## neutral Ar atom interacting with a neutral Ca atom in vacuum, lowest-energy electronic solution found, head-on encounter, energy as ECM
scalar-relativistic ωB97M-V results
remark: not checked against measurements
internuclear separation at closest approach for E = 1000 eV: 0.4675 Å
internuclear separation at closest approach for E = 3000 eV: 0.3032 Å

## neutral Zn atom interacting with a neutral Kr atom in vacuum, lowest-energy electronic solution found, head-on encounter, energy as ECM
scalar-relativistic CCSD(T) results
remark: not checked against measurements
internuclear separation at closest approach for E = 1000 eV: 0.596 Å
internuclear separation at closest approach for E = 3000 eV: 0.4141 Å

## neutral Br atom interacting with a neutral Bi atom in vacuum, lowest-energy electronic solution found, head-on encounter, energy as ECM
scalar-relativistic ωB97M-V results
remark: not checked against measurements; lacks spin-orbit coupling, which matters here
internuclear separation at closest approach for E = 1 eV: 2.029 Å
internuclear separation at closest approach for E = 3 eV: 1.941 Å
internuclear separation at closest approach for E = 10 eV: 1.763 Å
internuclear separation at closest approach for E = 30 eV: 1.529 Å
internuclear separation at closest approach for E = 100 eV: 1.231 Å

## neutral B atom interacting with a neutral I atom in vacuum, lowest-energy electronic solution found, head-on encounter, energy as ECM
scalar-relativistic Hartree-Fock results
remark: not checked against measurements
internuclear separation at closest approach for E = 1 eV: 1.658 Å
internuclear separation at closest approach for E = 3 eV: 1.572 Å
internuclear separation at closest approach for E = 10 eV: 1.400 Å
internuclear separation at closest approach for E = 30 eV: 1.178 Å
internuclear separation at closest approach for E = 100 eV: 0.880 Å
internuclear separation at closest approach for E = 300 eV: 0.633 Å

## neutral I atom interacting with a neutral Bi atom in vacuum, lowest-energy electronic solution found, head-on encounter, energy as ECM
scalar-relativistic ωB97M-V results
remark: not checked against measurements
internuclear separation at closest approach for E = 300 eV: 1.063 Å
internuclear separation at closest approach for E = 1000 eV: 0.795 Å
internuclear separation at closest approach for E = 3000 eV: 0.581 Å

## neutral Zn atom interacting with a neutral Bi atom in vacuum, lowest-energy electronic solution found, head-on encounter, energy as ECM
scalar-relativistic CCSD(T) results
remark: not checked against measurements; lacks spin-orbit coupling, which matters here
internuclear separation at closest approach for E = 1 eV: 2.212 Å
internuclear separation at closest approach for E = 3 eV: 1.966 Å
internuclear separation at closest approach for E = 10 eV: 1.693 Å
internuclear separation at closest approach for E = 30 eV: 1.435 Å
internuclear separation at closest approach for E = 100 eV: 1.161 Å

## neutral Sc atom interacting with a neutral Se atom in vacuum, lowest-energy electronic solution found, head-on encounter, energy as ECM
scalar-relativistic Hartree-Fock results
remark: not checked against measurements
internuclear separation at closest approach for E = 1 eV: 1.873 Å
internuclear separation at closest approach for E = 3 eV: 1.790 Å
internuclear separation at closest approach for E = 10 eV: 1.602 Å
internuclear separation at closest approach for E = 30 eV: 1.350 Å
internuclear separation at closest approach for E = 100 eV: 1.047 Å
internuclear separation at closest approach for E = 300 eV: 0.786 Å

## neutral Mo atom interacting with a neutral Pb atom in vacuum, lowest-energy electronic solution found, head-on encounter, energy as ECM
scalar-relativistic PBE0 results
remark: not checked against measurements
internuclear separation at closest approach for E = 300 eV: 0.994 Å
internuclear separation at closest approach for E = 1000 eV: 0.745 Å
internuclear separation at closest approach for E = 3000 eV: 0.544 Å

## neutral H atom interacting with a neutral Pb atom in vacuum, lowest-energy electronic solution found, head-on encounter, energy as ECM
scalar-relativistic MP2 results
remark: not checked against measurements; lacks spin-orbit coupling, which matters here
internuclear separation at closest approach for E = 1 eV: 1.285 Å
internuclear separation at closest approach for E = 3 eV: 1.195 Å
internuclear separation at closest approach for E = 10 eV: 1.019 Å
internuclear separation at closest approach for E = 30 eV: 0.803 Å
internuclear separation at closest approach for E = 100 eV: 0.567 Å

## neutral As atom interacting with a neutral Pt atom in vacuum, lowest-energy electronic solution found, head-on encounter, energy as ECM
scalar-relativistic MP2 results
remark: not checked against measurements; lacks spin-orbit coupling, which matters here
internuclear separation at closest approach for E = 1 eV: 1.722 Å
internuclear separation at closest approach for E = 3 eV: 1.671 Å
internuclear separation at closest approach for E = 10 eV: 1.554 Å
internuclear separation at closest approach for E = 30 eV: 1.382 Å
internuclear separation at closest approach for E = 100 eV: 1.149 Å

## neutral Sc atom interacting with a neutral Cu atom in vacuum, lowest-energy electronic solution found, head-on encounter, energy as ECM
scalar-relativistic PBE0 results
remark: not checked against measurements
internuclear separation at closest approach for E = 1 eV: 1.812 Å
internuclear separation at closest approach for E = 3 eV: 1.661 Å
internuclear separation at closest approach for E = 10 eV: 1.418 Å
internuclear separation at closest approach for E = 30 eV: 1.186 Å
internuclear separation at closest approach for E = 100 eV: 0.930 Å
internuclear separation at closest approach for E = 300 eV: 0.708 Å

## neutral Co atom interacting with a neutral Xe atom in vacuum, lowest-energy electronic solution found, head-on encounter, energy as ECM
scalar-relativistic Hartree-Fock results
remark: not checked against measurements
internuclear separation at closest approach for E = 3000 eV: 0.4515 Å